Calculated properties

* CoCu intermetallic in Cmmm, No. 65, under 20 GPa: r2SCAN density of states within about 0.2 eV of the Fermi energy 0.676 states/eV per atom, average Fermi velocity 4.298 10⁵ m/s, spin polarization P close to the Fermi level -59.84 %, largest atomic spin magnetic moment 1.767 Bohr magnetons
* Pb₂SbTaO₆ in P4/mmm, No. 123, under 8 GPa: r2SCAN density of states within about 0.2 eV of the Fermi energy 0.206 states/eV per atom
* hafnium niobium vanadium carbide (HfNb₂VC₄) in R3m, No. 160: PBE density of states within about 0.2 eV of the Fermi energy 0.416 states/eV per atom
* Ru3Pt in Pmm2, +1.6% uniaxial strain along [010], other dimensions held: r2SCAN density of states within about 0.2 eV of the Fermi energy 1.099 states/eV per atom, average Fermi velocity 3.865 10⁵ m/s, strain energy per atom 6.125 meV/atom, uniaxial stress σ (positive in tension) 8.828 GPa
* Fe₅Ni₃ intermetallic in Cmmm, No. 65, (100) in-plane biaxial strain of +2.4%, no out-of-plane cell relaxation: LDA (remark: doubtful) density of states within about 0.2 eV of the Fermi energy 1.289 states/eV per atom, spin polarization P close to the Fermi level 18.04 %, largest atomic spin magnetic moment 2.003 Bohr magnetons, strain energy per atom 19.32 meV/atom, mean in-plane stress σ∥ (positive = tensile) 12.56 GPa
* ZnSeO₄ in F4̄3m, No. 216: r2SCAN (remark: doubtful) density of states within about 0.2 eV of the Fermi energy 0.327 states/eV per atom
* CoPtSi2 in P4/mmm: PBE density of states within about 0.2 eV of the Fermi energy 0.664 states/eV per atom, average Fermi velocity 4.538 10⁵ m/s
* Ir₂Pt₂SiGe₃ in Pm, No. 6, with the lattice vectors of Pt₂Ni₂SiGe₃: r2SCAN density of states within about 0.2 eV of the Fermi energy 0.135 states/eV per atom
* rutile WO₂: PBEsol density of states within about 0.2 eV of the Fermi energy 0.284 states/eV per atom, Hill shear modulus 155.8 GPa, Hill-averaged Young's modulus 400.9 GPa, elastic tensor component C11 454.5 GPa, elastic tensor component C12 346.7 GPa, elastic tensor component C13 172.9 GPa
* YVS6, sheet: r2SCAN+rVV10 (remark: not the ground state; doubtful) density of states within about 0.2 eV of the Fermi energy 0.261 states/eV per atom
* tungsten titanium oxide (WTiO₄) in I4̄m2, No. 119, +1% isotropic strain within the (001) plane: SCAN density of states within about 0.2 eV of the Fermi energy 0.356 states/eV per atom
* magnesium lead fluoride (MgPbF₆) in P4/mmm, No. 123, under 3 GPa: PBE density of states within about 0.2 eV of the Fermi energy 0.311 states/eV per atom
* bcc Ta: WC density of states within about 0.2 eV of the Fermi energy 1.311 states/eV per atom, average Fermi velocity 6.117 10⁵ m/s
* NiTi₅BSi₂ in Amm2, No. 38, (001) in-plane biaxial strain of +2%, no out-of-plane cell relaxation: WC density of states within about 0.2 eV of the Fermi energy 0.973 states/eV per atom, strain energy per atom 13.31 meV/atom, mean in-plane stress σ∥ (positive = tensile) 7.112 GPa
* CoLaO₂Se in Pmm2, No. 25: LDA+U density of states within about 0.2 eV of the Fermi energy 0.400 states/eV per atom
* rutile RuO₂: MS2 density of states within about 0.2 eV of the Fermi energy 0.415 states/eV per atom
* barium strontium lead oxide (BaSrPb₂O₆) in P4/mmm, No. 123: PBE+D3 (remark: doubtful) density of states within about 0.2 eV of the Fermi energy 0.105 states/eV per atom
* titanium molybdenum silicide (TiMoSi₄) in Amm2, No. 38, (001) in-plane biaxial strain of +3%, no out-of-plane cell relaxation: LDA density of states within about 0.2 eV of the Fermi energy 0.708 states/eV per atom
* Ge₂Ga₂Te₅ in P3̄m1, No. 164: LDA density of states within about 0.2 eV of the Fermi energy 0.356 states/eV per atom
* MgCd₂ intermetallic in Fd3̄m, No. 227: PBE density of states within about 0.2 eV of the Fermi energy 0.318 states/eV per atom
* scandium hafnium zirconium nitride (Sc₂Hf₅ZrN₂) in Amm2, No. 38, -1.5% isotropic strain within the (100) plane: PBEsol density of states within about 0.2 eV of the Fermi energy 0.636 states/eV per atom, strain energy per atom 7.255 meV/atom, mean in-plane stress σ∥ (positive = tensile) -4.262 GPa
* Sb in Pm-3m, at 2 GPa: PBE+D3(BJ) (remark: doubtful) density of states within about 0.2 eV of the Fermi energy 0.460 states/eV per atom
* zirconium titanium selenide (ZrTiSe₄), free-standing 2D crystal, biaxial strain ε∥ = -1%: PBEsol density of states within about 0.2 eV of the Fermi energy 0.197 states/eV per atom, strain energy per atom 2.153 meV/atom, average in-plane stress σ2D (+ tensile, − compressive) -0.848 N/m
* half-Heusler NiErSb, (001) in-plane biaxial strain of -2.25%, no out-of-plane cell relaxation: PBEsol (remark: doubtful) density of states within about 0.2 eV of the Fermi energy 1.504 states/eV per atom, spin polarization P close to the Fermi level -83.11 %